DFT results

We ran r2SCAN on Mo$_{3}$RuB$_{3}$ (Cmcm) and found that its Mo 4d projected DOS at the Fermi level (states/eV per Mo atom) is 0.84, its Ru 4d projected DOS at the Fermi level (states/eV per Ru atom) is 0.89 and its B 2p projected DOS at the Fermi level (states/eV per B atom) is 0.082.
When CaCu$_{2}$Ge (P6$_{3}$/mmc) is calculated with r2SCAN, the position of the reflectivity dip is 460 nm and the R at the reflectance dip is 39 %.
When NaLiPdSe$_{2}$ (Cmc2$_{1}$) is calculated with r2SCAN, the average volume per atom is 20.4 Å^3/atom.
When Co$_{4}$Ni$_{4}$Ir (I4/mmm) is calculated with r2SCAN, the resistivity–mean free path product along the worst axis is 8.66 ×10⁻¹⁶ Ω m² and the current spin polarisation P is 57 %.